DFT results

| Compound | Symmetry | Theory | Remark | Result |
|---|---|---|---|---|
| CaPd5Sb2 | Immm | DFT (r2SCAN) | - | nearest neighbours (Pd–Sb) 2.57 Å; nearest neighbours (Ca–Sb) 3.29 Å |
| tetragonal Ca2Rh3PtSb4 | P-4m2 | DFT (r2SCAN) | - | permittivity at 633 nm (ε1) -3.7; permittivity at 633 nm (ε2) 8.7 |
| Sc2Ir2Ga3Ge | Cm | DFT (r2SCAN) | - | states at Fermi level with spin-orbit coupling 0.49 per eV per atom |
| FeNi2Ir | Pmmn | DFT (r2SCAN) | - | electrons per atom (filled shells, Fe 3d) 6.6; band centre from the Fermi level (filled shells, Fe 3d) -3.30 eV; electrons per atom (filled shells, Ni 3d) 8.8; band centre from the Fermi level (filled shells, Ni 3d) -2.28 eV; electrons per atom (filled shells, Ir 5d) 8.1; band centre from the Fermi level (filled shells, Ir 5d) -3.28 eV |
| tetragonal Cs2TaI2Cl4 | I4/mmm | r2SCAN+rVV10 | - | volume 34.3 Å³ per atom |
| tetragonal MgCo5Al4 | P4/mmm | DFT (r2SCAN) | - | theoretical band gap 0.00 eV |
| monoclinic RbO3 | P2_1/c | DFT (r2SCAN) | - | elastic constant (C44) 11.8 GPa; elastic constant (C55) 8.5 GPa; elastic constant (C66) 8.5 GPa; elastic constant (C15) 3.0 GPa; elastic constant (C25) 1.9 GPa; elastic constant (C35) 1.4 GPa |
| tetragonal Y2ScMgC | P4/mmm | DFT (r2SCAN) | - | energy of formation -0.33 eV per atom |
| HfTiCu2Si4 | P4mm | DFT (r2SCAN) | - | field gradient Vzz (Hf) 2.44 ×10²¹ V/m²; field gradient's asymmetry (Hf) 0.00; quadrupole coupling size (Hf) 199 MHz; highest NQR line (Hf) 42.6 MHz; field gradient Vzz (Ti) -1.37 ×10²¹ V/m²; field gradient's asymmetry (Ti) 0.00 |
| tetragonal CoRuIr6 | P4/mmm | r2SCAN + spin-orbit coupling | - | magnetic anisotropy constant 1.93 MJ/m³; magnetic anisotropy energy 1.3 meV per magnetic atom |
| tetragonal Cs3PdH5 | P4/mbm | DFT (r2SCAN) | - | shear modulus 5.6 GPa; Young's modulus 14.8 GPa; Poisson ratio 0.32; density 4.05 g/cm³; hydrostatic bulk modulus 13.6 GPa; universal anisotropy index 1.3 |
| triclinic C14H15N5S2 | P-1 | r2SCAN+rVV10 | - | nearest neighbours (H–N) 1.01 Å; nearest neighbours (C–H) 1.08 Å; nearest neighbours (C–N) 1.30 Å; nearest neighbours (C–C) 1.39 Å; nearest neighbours (C–S) 1.66 Å |
| ZrPt7 | I4/mmm | DFT (r2SCAN) | metallic, and in good metals electrons carry most of the heat | bulk over shear modulus 3.33; longitudinal sound speed 4.26 km/s; transverse sound speed 1.97 km/s; mean sound speed 2.22 km/s; Debye temperature 264 K; minimum lattice thermal conductivity 0.72 W/(m K) |
| tetragonal RbTl4F5 | I4/m | DFT (r2SCAN) | - | hole mass (in the ab plane) 1.1 m_e; hole mass (along c) 0.71 m_e |
| rhombohedral CsBiMn2I8 | R-3 | r2SCAN+U+rVV10 | - | band centre from the valence band top (filled shells, Mn 3d) -3.79 eV; electrons per atom (filled shells, I 5p) 5.5; band centre from the valence band top (filled shells, I 5p) -1.65 eV |
| monoclinic SbO(PO4) | C2/c | DFT (r2SCAN) | - | elastic constant (C46) 1.3 GPa |